Calculated properties

Task: estimate the optB86b-vdW result for krypton (Fm3̄m).
Answer: hole conductivity effective mass (directional harmonic mean) 1.937 m_e